Computed values

theta-Al₂O₃, N_O defect (site 2 of 3), sublattice concentration 1/18
functional: DFT-PBEsol
total magnetization of the cell: 1 μB

ordered TlBr₀.₂₅Cl₀.₇₅ (space group Pm-3m)
functional: DFT-PBEsol
enthalpy of formation: -0.93 eV per atom